Within PBEsol ΔSCF on r2SCAN+rVV10 geometries, a surface Hf atom (bonded to 4 F and O, and to 2 O of the adsorbate; 0.3 Å above the adsorbate-free surface's top heavy atom) beside intact adsorbed Si(OEt)4 on fluorinated m-HfO₂(-111) at a coverage of 18.3 F atoms nm⁻² (adsorption density 0.76 nm⁻²) (remark: its lab check passed, but had no case like this; the surface is metastable, as it has a lower form; a bond of the surface opens; less sure for a transition metal in a compound) is found to have a core-level Hf 4f7/2 binding-energy shift (relative to the substrate's own line) of 0.83 eV. Within HSE06 ΔSCF on r2SCAN+rVV10 geometries, a Hf atom (bonded to 4 F, and to 2 O of the surface) of intact adsorbed HfF4 on amorphous SiO₂ bearing 4.1 fluorine atoms per square nanometer (adsorption density 0.69 nm⁻²) (remark: not checked against measurements; one small patch, and a learned potential made the glass; the surface is metastable, as it has a lower form; less sure for a transition metal in a compound) is found to have a core-level Hf 4f7/2 binding-energy shift (relative to Hf bonded to 4 F in gaseous HfF4) of -1.29 eV.